Formula & System & Method & Remark & Result \\
\hline
CHCHCHCHCH* on Ru(10-11) & - & rev-vdW-DF2 & this method missed its lab check & formation energy relative to CH4(g) and H2(g) 3.21 eV \\
atomic Mo adsorbed on Mo(110) precovered with 8.0 O per nm² & 1.12 nm² cell & r2SCAN+rVV10//rev-vdW-DF2 & the same calculation in rev-vdW-DF2 missed its lab check on clean surfaces & formation energy with solid elemental Mo as reference 1.97 eV; change in E_ads with respect to the pristine surface (positive = less strongly bound) 0.79 eV \\
H2O/2OH defect from one additional water molecule in amorphous In-Ga-Zn-O (cation composition 3:2:1) & at a site beside a void where it rests at charge 0 as two hydroxyls, with O bonded to Ga at 1.96 Å, In at 2.11 Å, and O bonded to Ga at 2.01 Å, Zn at 2.15 Å, In at 2.28 Å, Fermi level at the conduction band minimum, against water vapour & HSE06 & a learned potential made the glass; not checked against measurements, and a related check on crystals missed; without dispersion; one site in one model & E_f (q = 0) -1.20 eV \\
missing O atom near the interface of amorphous Al2O3 with amorphous In3GaZn2O8 & 4.2 Å from interface 2 in a-Al2O3, coordinated by 3 Al, EF at the a-In3GaZn2O8 VBM, chemical potential referenced to O2 molecules & HSE06 & one site in one model; not converged with the cell's size; an unsure charge correction; a lower structure may be missing; not checked against measurements & E_f (q = +2) -1.50 eV \\
CCHCC adsorbed on Cu(111) & - & optB88-vdW//rev-vdW-DF2 & the same calculation in rev-vdW-DF2 missed its lab check & formation energy relative to CH4(g) and H2(g) 7.98 eV \\
TiCl adsorbed on Si-terminated C49-TiSi2(021) (axes a < c < b) & - & r2SCAN+rVV10//rev-vdW-DF2 & the same calculation in rev-vdW-DF2 missed its lab check & formation energy E_f with respect to solid titanium and gaseous HCl and H2 -2.85 eV \\
CH3CH(CH)NC(CH3)N* on Co(0001) & - & r2SCAN+rVV10//rev-vdW-DF2 & the same calculation in rev-vdW-DF2 missed its lab check & energy of formation from CH4(g), NH3(g) and H2(g) 5.08 eV \\
F-for-O substitution in amorphous Ga-Zn oxide with 2 Ga to every 1 Zn & relative to half a molecule each of F2 and O2, electron chemical potential at the CBM, O site originally bonded to Ga at 1.89, 1.93 and 1.96 Å & HISS & a learned potential made the glass; not checked against measurements; one site in one model; includes a lasting rearrangement of the glass & E_f (q = -1) -0.93 eV \\
low-density amorphous InGaZnO4 (mass density 4.75 g/cm³) containing an O_i defect & at a site where it rests at charge 0 as a peroxide ion, with O bonded to Zn at 1.95 Å, In at 2.15 Å, and O bonded to Zn at 2.12 Å, In at 2.29 Å, In at 2.31 Å, Fermi level at the conduction band minimum, against ½O2 & DD-PBE0 & a learned potential made the glass; not checked against measurements, and a related check on crystals missed; one site in one model & E_f (q = 0) 1.04 eV; E_f (q = -2) -2.27 eV \\
Al(CH3CH(CH2)CH3)(EtCp) adsorbed on Al-terminated RuAl(100) & - & RPBE//rev-vdW-DF2 & the same calculation in rev-vdW-DF2 missed its lab check & formation energy E_f with respect to solid aluminum and gaseous CH4 and H2 11.54 eV \\
substitutional F at the O site in a-InGaZnO with In:Ga:Zn = 1:4:1 & O position with first-shell Ga at 1.87, 2.10 Å and In at 2.18 Å in the undefected host, EF at the CB minimum, (1/2)F2 and (1/2)O2 as energy references & DD-PBE0 & a learned potential made the glass; not checked against measurements; one site in one model & E_f (q = +1) -0.99 eV; E_f (q = -1) -0.02 eV \\
Rh(CO)* on AlCl-precovered Rh(111), 9.9 AlCl nm⁻² & periodic surface cell of 1.01 square nanometres & r2SCAN+rVV10//rev-vdW-DF2 & the same calculation in rev-vdW-DF2 missed its lab check on clean surfaces; the surface itself rearranges; the layer rearranges into a higher form than its reference, and a lower one may exist; the slab's lower magnetic state isn't used & ΔEf [Rh(s), CH4(g), H2O(g), H2(g) reference] 2.55 eV; change in E_ads with respect to the pristine surface (positive = less strongly bound) 0.34 eV \\
SiHI adsorbed on Si-terminated TiSi(210) (axes b < c < a) & - & r2SCAN+rVV10//rev-vdW-DF2 & the same calculation in rev-vdW-DF2 missed its lab check & energy of formation from SiH4(g), HI(g) and H2(g) -1.78 eV \\
Ir(C2H4)* on CO-precovered Ir(111), 3.9 CO nm⁻² & periodic surface cell of 1.03 square nanometres & rev-vdW-DF2 & this method missed its lab check on clean surfaces & formation energy E_f with respect to solid iridium and gaseous CH4 and H2 2.33 eV; change in E_ads with respect to the pristine surface (positive = less strongly bound) 0.22 eV \\
adsorbed Ir(CO)3 on the Si-terminated (011) facet of IrSi (axes chosen so that b < a < c) & - & r2SCAN+rVV10//rev-vdW-DF2 & the same calculation in rev-vdW-DF2 missed its lab check & ΔEf [Ir(s), CH4(g), H2O(g), H2(g) reference] 4.24 eV \\
EtCp adsorbed on Ni/Si-terminated NiSi(010) (axes b < a < c) & - & RPBE//rev-vdW-DF2 & the same calculation in rev-vdW-DF2 missed its lab check & formation energy relative to CH4(g) and H2(g) 7.49 eV \\
(CH3)3CN adsorbate on the mixed molybdenum/nitrogen termination of beta-Mo2N(001) & - & r2SCAN+rVV10//rev-vdW-DF2 & the same calculation in rev-vdW-DF2 missed its lab check & energy of formation from CH4(g), NH3(g) and H2(g) 1.72 eV \\
F occupying the oxygen site in a-Ga2O3 & relative to half a molecule each of F2 and O2, electron chemical potential at the CBM, O site originally bonded to Ga at 1.82, 1.84 and 1.89 Å & r2SCAN & a learned potential made the glass; not checked against measurements; one site in one model & E_f (q = +1) 0.41 eV \\
Ta(NH3)Br2 adsorbed on N-terminated ε-TaN(10-11) & - & rev-vdW-DF2 & this method missed its lab check; some starts fell apart, so it may be short-lived & ΔEf [Ta(s), HBr(g), NH3(g), H2(g) reference] -5.00 eV \\
Pt(acac) adsorbed on Si-terminated PtSi(011) (axes b < a < c) & acac: acetylacetonate & rev-vdW-DF2 & this method missed its lab check & ΔEf [Pt(s), CH4(g), H2O(g), H2(g) reference] 3.45 eV \\
interstitial N2 molecule in a-GaZnO with Ga:Zn = 1:2 & cavity-adjacent site, molecular η¹-N2 when q = 0, terminal N not metal-coordinated, bound N at r(Zn–N) = 2.47 Å, EC − EF = 0, relative to N2(g) & HSE06 & a learned potential made the glass; not checked against measurements; without dispersion; one site in one model & E_f (q = 0) 0.99 eV \\
oxygen interstitial (O_i) in a-In-Ga-Zn-O with In:Ga:Zn = 2:1:3 & at a site where it rests at charge 0 as a peroxide ion, with O bonded to In at 2.09 Å, In at 2.19 Å, and O bonded to In at 2.20 Å, Zn at 2.24 Å, Fermi level at the conduction band minimum, against ½O2 & HSE06 & a learned potential made the glass; not checked against measurements, and a related check on crystals missed; a single hole may be bound too weakly; one site in one model & E_f (q = -1) 0.21 eV \\
Ni(CH3N(CH3)CH2C(CH3)O) on the Al/Ni-terminated NiAl(110) surface & - & r2SCAN+rVV10//rev-vdW-DF2 & the same calculation in rev-vdW-DF2 missed its lab check & formation energy referenced to solid Ni and gas-phase CH4, H2O, NH3 and H2 5.13 eV \\
SiH2I adsorbate on CoSi2(111), Si-terminated & - & RPBE//rev-vdW-DF2 & the same calculation in rev-vdW-DF2 missed its lab check & energy of formation from SiH4(g), HI(g) and H2(g) -1.09 eV \\
F on O's site in amorphous In-Ga oxide (In:Ga = 1:2) & at an O site originally bonded to Ga at 1.79 Å, Ga at 1.83 Å, Fermi level at the conduction band minimum, against ½F2 and ½O2 & DD-PBE0 & a learned potential made the glass; not checked against measurements; one site in one model & E_f (q = +1) -0.08 eV; E_f (q = -1) -0.96 eV \\
Sc(CH3NC(CH3)NCH2)(Me-amd)2 adsorbed on Sc/Si-terminated ScSi(010) (axes c < a < b) & Me-amd: N,N'-dimethylacetamidinate & rev-vdW-DF2 & this method missed its lab check; the program warned about an electronic state & ΔEf [Sc(s), CH4(g), NH3(g), H2(g) reference] 6.30 eV \\
Cl on O's site in amorphous In-Zn oxide (In:Zn = 1:3) & at an O site originally bonded to Zn at 1.98 Å, Zn at 2.03 Å, Zn at 2.04 Å, In at 2.06 Å, Fermi level at the conduction band minimum, against ½Cl2 and ½O2 & r2SCAN & a learned potential made the glass; not checked against measurements; one site in one model; the ion has left its site, so it's more like an interstitial near a neutral vacancy; in a larger cell the conduction band may take its electrons & E_f (q = -1) 3.03 eV \\
Ta monovacancy in a-Ta2N & site-averaged & PBEsol on r2SCAN geometries & not checked against measurements; a learned potential made the glass; sites were chosen for an easy hop of the host's atom & vacancy formation energy relative to bulk Ta 2.33 eV \\
PF/RhSi(011) (MnP-type, Si-terminated, axes b < a < c) & - & r2SCAN+rVV10//rev-vdW-DF2 & the same calculation in rev-vdW-DF2 missed its lab check & energy of formation from HF(g), PH3(g) and H2(g) -1.28 eV \\
Al(CH3)I adsorbate on Al3Ta(110), Al-terminated & - & r2SCAN+rVV10//rev-vdW-DF2 & the same calculation in rev-vdW-DF2 missed its lab check & ΔEf [Al(s), CH4(g), HI(g), H2(g) reference] -1.52 eV \\